First-principles data

| formula | symmetry | case | theory | remark | result |
|---|---|---|---|---|---|
| the gas-phase dissociation CrO2H(NMe2)⁺ (rearranged) → Cr(O)H(NMe2)⁺ + O | - | - | ωB97M-V//ωB97X-D3(BJ) | not checked against measurements; unsure, as CCSD(T) disagrees; the double hybrid and the other functionals disagree; spin-contaminated | dissociation energy at 0 K 6.40 eV |
| Hf0.5Zr0.5O2 (polar orthorhombic, No. 29) doped with Y on 6.25% of cation sites and H on 3.12% of anion sites | - | stress-free, one Hf15Zr15Y2O62H2 SQS, homogeneous ferroelectric reversal along the tetragonal-mediated path | r2SCAN | the same calculation in r2SCAN+rVV10 missed its lab check; real films switch at far lower fields | intrinsic coercive field from the path's steepest slope (forward) 11.6 MV/cm; intrinsic coercive field from the path's steepest slope (backward) 10.2 MV/cm |
| amorphous oxide with a metal composition of In:Ga:Zn = 1:3:2 | - | O atom (bonded to 2 Ga and 2 Zn; 3.32 Å from the defect) at an O vacancy (charge +2; the missing O was bonded to 1 In, 1 Ga and 2 Zn; nearest metals Ga at 2.0 Å, Zn at 2.1 Å, Zn at 2.5 Å, In at 2.7 Å and Ga at 3.5 Å) | LAK on r2SCAN geometries | such values missed their lab check; a learned potential made the glass; includes a lasting rearrangement of the glass | quadrupole coupling C_Q of ¹⁷O 2.22 MHz |
| Ru | P63/mmc, no. 194 | freestanding 0.68-nm-thick (11-20)-oriented thin film, thickness: 5 atomic layers, adsorbate: H (ordered, top side only), coverage: 5 atoms/nm² | PBEsol on rescaled r2SCAN geometries | not checked against measurements | adsorption energy per H atom (against ½ H2, negative if bound, without zero-point energy) -0.63 eV |
| 2H-WS2 (P63/mmc) with I on 2.08% of the S sites (7.7×10²⁰ cm⁻³) | - | bulk layered crystal, periodic array of neutral dopants, at the undoped r2SCAN+rVV10 lattice, no spin-orbit coupling | r2SCAN on r2SCAN+rVV10 geometries | not checked against measurements; its carriers are neither clearly free nor bound | shift on doping of the lowest level into which the conduction band edge splits -0.252 eV; spectral weight of the lowest level into which the conduction band edge splits 30 %; shift on doping of the second-lowest level into which the conduction band edge splits -0.052 eV; spectral weight of the second-lowest level into which the conduction band edge splits 36 %; shift on doping of the third-lowest level into which the conduction band edge splits 0.007 eV; spectral weight of the third-lowest level into which the conduction band edge splits 25 % |
| diffusion of the W self-interstitial along the (103)[010] symmetric tilt grain boundary in C11b WSi2 | - | - | PBEsol | not checked against measurements | migration barrier (along [010]) 2.23 eV |
| alpha-Al2O3 | - | Ca-Cl pair (Ca_Al–Cl_O), charge +2, spin 1, about C1 symmetry, nucleus: Cl with 3 Al at 2.14 to 2.25 Å and 1 Ca at 2.50 Å, part of the defect, 6.03 Å from the atom with the most spin | HSE06 | the isotropic part lacks core polarization; in a test radical the isotropic part was over 25% off the all-electron value | principal ³⁵Cl hyperfine value (smallest in size) 0.00 MHz; principal ³⁵Cl hyperfine value (middle in size) -0.28 MHz; principal ³⁵Cl hyperfine value (largest in size) 2.49 MHz |
| the reactant complex of the gas-phase ligand exchange In(C2H5)2(CH3) + Zn(C2H5)2 → In(C2H5)3 + Zn(C2H5)(CH3) | - | singlet | ωB97X-D3(BJ) | - | Zn-C distance (bond that the reaction forms) 3.00 Å; Zn-C Mayer bond order (bond that the reaction forms) 0.07 |
| Ir(111)-(2×2) with 0.25 ML of O in fcc sites | - | surface O atom (bonded to H, and to Si of the adsorbate; 2.0 Å above the adsorbate-free surface's top heavy atom) beside reacted SiH3(NEt2) (split into C4H11NSi (on Ir and O), OH (with O from the slab, with no bond to the surface) and H (on Ir)), areal coverage of 0.98 per square nanometer | r2SCAN+rVV10 | other products may be lower | bond length O-H 0.96 Å; bond length O-Si (to the adsorbate) 1.65 Å |
| O-vacancy–2H complex near the interface of a HfO2 overlayer on Ge(001) | - | 0.4 Å into amorphous HfO2 from interface 1, the upper Ge(001) face against HfO2 | HSE06 | one site in one model; its rebonding leaves an atom further out short of a bond | net spin moment (charge state -1) 1 μB; largest Hirshfeld spin of one atom, on Ge (charge state -1) 0.20 μB |
| interstitial H atom near the interface of a SiO2 layer on Si(001) | - | site in a-SiO2 at 2.7 Å from interface no. 1, bound to 1 O in the +1 state and to 1 Si in the -1 state | TASK | one site in one model; a metastable level in HSE06; the same calculation in HSE06 missed its lab check | transition level above valence band of Si (0/-1) 0.11 eV |
| monoclinic HfO2 | P21/c, no. 14 | Nb-F pair (Nb_Hf–F_i), +1 charge state, S = 1/2, symmetry close to C1 | r2SCAN on HSE06 geometries | - | net spin on all the F atoms 0.10 electrons; net spin on all the Hf atoms -0.02 electrons; net spin on all the Nb atoms 0.00 electrons; net spin on all the O atoms 0.93 electrons |
| H at an interstitial site near the interface between the MoS2 monolayer and its amorphous SiO2 overlayer | - | 0.4 Å into the monolayer MoS2 from interface 1, bonded to 1 O at charge +1, bonded to 1 S at charge -1, Fermi level at the VBM of monolayer MoS2, against H2 molecules | r2SCAN+rVV10 | one site in one model; includes a wider rearrangement of the stack; its depth differs with its charge; not checked against measurements | formation energy (charge +1) 0.02 eV |
| Si(NHSiH3)(NH2)2-NHSiH3 + H2O reaction in aqueous solution (Si–N cleavage, silicon nitride cluster model) | - | neat H₂O, associative path, 3 added explicit H₂O | r2SCAN-D4/SMD//B3LYP-D4 | this method missed its lab check; in ωB97M-V/SMD it lies below a neighboring minimum, so is no barrier from that side | Gibbs energy of the third transition state relative to the separated reactants (H transfer, 25 °C) 23.5 kJ/mol |
| bare (010) face of beta-Ga2O3 | - | surface Ga atom (bonded to 3 O, and to O of the adsorbate; 0.2 Å below the adsorbate-free surface's top heavy atom) beside intact adsorbed MeOH, areal coverage of 0.73 per square nanometer | PBEsol ΔSCF on r2SCAN+rVV10 geometries | its lab check passed, but had no case like this; the surface is metastable, as it has a lower form | core-level Ga 2p3/2 binding-energy shift (relative to the substrate's own line) -0.10 eV |
| oxidative addition reaction CuI + CH3CH2I → Cu(C2H5)I2 in the gas phase | - | - | ωB97M-V//ωB97X-D3(BJ) | - | Eckart tunneling factor at the highest transition state (100 °C, triplet path) 1.1; Eckart tunneling factor at the highest transition state (200 °C, triplet path) 1; Eckart tunneling factor at the highest transition state (300 °C, triplet path) 1; Eckart tunneling factor at the highest transition state (400 °C, triplet path) 1 |